DFT results

## Heusler Cu$_{2}$ZrAl (space group No. 225), r2SCAN lattice parameters and atomic positions
LAK + Boltzmann transport with a constant mean free path results
remark: the same calculation in r2SCAN missed its lab check
low-field ordinary Hall constant at 295 K (positive if hole-like): -1.96 ×10⁻¹⁰ m³/C

## Pt1 Si1 Sr1 (space group No. 198), r2SCAN lattice parameters and atomic positions
LAK + Boltzmann transport with a constant mean free path results
remark: the same calculation in r2SCAN missed its lab check
low-field ordinary Hall constant at 295 K (positive if hole-like): 11.5 ×10⁻¹⁰ m³/C

## YB4 (space group P4/mbm), r2SCAN structure
r²SCAN + spin-orbit coupling + Boltzmann transport with a constant relaxation time results
remark: the same calculation in r2SCAN missed its lab check on Hall coefficients for a constant mean free path; so anisotropic that a polycrystal's value can lie far from the mean
295 K ordinary Hall coeff. (low field, B along a, − for electrons, + for holes): -3.47 ×10⁻¹⁰ m³/C
ordinary weak-field Hall coefficient at 295 K with the field along the c axis (negative for electron-like carriers): -21.3 ×10⁻¹⁰ m³/C
low-field ordinary Hall constant at 295 K, averaged over field directions (positive if hole-like): -9.41 ×10⁻¹⁰ m³/C

## As6 Ge6 Na1 (space group No. 12), crystal structure from r²SCAN, cell edges b, c, a in order of increasing length
PBEsol + Boltzmann transport with a constant mean free path results
remark: the same calculation in r2SCAN missed its lab check; a component's sign depends on the scattering that is assumed; so anisotropic that a polycrystal's value can lie far from the mean
low-field ordinary Hall constant at 295 K, averaged over field directions (positive if hole-like): -10.2 ×10⁻¹⁰ m³/C